PBEsol on HSE06 geometries predicts that Al on Si's site next to Mg on Si's site in 4H-SiC in P63mc (4H polytype, charge 0, spin 3/2, on the hexagonal site of Si and the quasi-cubic site of Si, about Cs symmetry, nucleus: Si with 4 C at 1.86 to 1.89 Å, 3.69 Å from the atom with the most spin, mean of 2 alike) (remark: the isotropic part lacks core polarization) has a ²⁹Si isotropic hyperfine coupling constant of 5.47 MHz and a silicon-29 dipolar hyperfine coupling constant (A∥ − A_iso)/2 of -0.44 MHz.

PBEsol on HSE06 geometries gives a Ge_{Si}-Cu_{i} pair in elemental silicon (Si) (charge 0, spin 1/2, about C2v symmetry, nucleus: Si with 4 Si at 2.35 to 2.36 Å, 4.8 Å from the atom with the most spin, mean of 2 alike) (remark: probably depends on the cell's size; the isotropic part lacks core polarization) a ²⁹Si isotropic hyperfine coupling constant of -53.4 MHz and a silicon-29 dipolar hyperfine coupling constant (A∥ − A_iso)/2 of -1.60 MHz.